Al3VO7 [R3m], (10-11) surface by DFT (r2SCAN) (remark: may be polar) → surface energy 1.50 J/m²
Cl6 Hg1 Re1 [C2, No. 5], (13-3)-oriented surface by r2SCAN+rVV10 → surface energy 0.23 J/m²
Co3 Si1 [P6_3/mmc, No. 194], (0001)-oriented surface by DFT (r2SCAN) → surface energy 1.72 J/m²
Mn7 Nb3 V2 [R3m, No. 160], (01-12)-oriented surface by DFT (r2SCAN) → surface energy 2.33 J/m²
Hf2Si [Pnma], (102) surface by DFT (r2SCAN) → surface energy 2.08 J/m²
Br1 Cl1 Gd1 [R3m, No. 160], (01-18)-oriented surface by r2SCAN+rVV10 (remark: may be polar) → surface energy 0.48 J/m²
Al1 Co2 Si2 [P3m1, No. 156], (01-11)-oriented surface, no spin by DFT (r2SCAN) → surface energy 1.85 J/m²
Bi1 Nb6 W1 [Pm-3, No. 200], (312)-oriented surface by DFT (r2SCAN) → surface energy 2.27 J/m²
Al2 Ir3 Mn2 [I4/mmm, No. 139], (107)-oriented surface by DFT (r2SCAN) → surface energy 2.11 J/m²
post-aragonite CaCO3, (111)-oriented surface by DFT (r2SCAN) → surface energy 0.22 J/m² [lab value: CaCO3 (R-3c): surface energy 0.23 J/m² (single crystal, 298 K)]
O1 Zr3 [Cmc2_1, No. 36], (061)-oriented surface by DFT-PBEsol → surface energy 1.82 J/m²
Ca2 O6 Sb1 Sc1 [P2_1/c, No. 14], (010)-oriented surface by DFT (r2SCAN) → surface energy 1.52 J/m²
MnCo5Al6 [Cmmm], (110) surface by DFT (r2SCAN) → surface energy 2.32 J/m²
O6 Ru1 Sr4 [R-3c, No. 167], (13-41)-oriented surface by DFT (r2SCAN) (remark: may be polar) → surface energy 1.15 J/m²
Mo4 Nb2 W3 [P-3m1, No. 164], (10-12)-oriented surface by DFT (r2SCAN) → surface energy 3.28 J/m²
Mn2 Ni1 Zn1 [Fm-3m, No. 225], (110)-oriented surface by DFT (r2SCAN) → surface energy 1.57 J/m²
B2 Fe3 Ir5 [P4/mbm, No. 127], (110)-oriented surface by DFT (r2SCAN) → surface energy 2.20 J/m²
Be2GaAl5Si2N10 [P21], (101) surface by DFT (r2SCAN) → surface energy 1.83 J/m²
YFe [Pnma], (102) surface, no spin by DFT-PBEsol → surface energy 1.52 J/m²
Ba3 Nb4 O15 Rh1 [P4/mbm, No. 127], (111)-oriented surface by DFT (r2SCAN) → surface energy 1.01 J/m²
Co3 Ga2 Mn3 [Pmmm, No. 47], (100)-oriented surface by DFT (r2SCAN) → surface energy 1.92 J/m²
Fe3InO6 [Pc], (10-1) surface by DFT (r2SCAN) → surface energy 1.29 J/m²
K5 Te12 Ti6 [P1, No. 1], (-121)-oriented surface by r2SCAN+rVV10 → surface energy 0.19 J/m²
Al8 Ir1 Rh7 [R3m, No. 160], (10-10)-oriented surface by DFT (r2SCAN) → surface energy 1.89 J/m²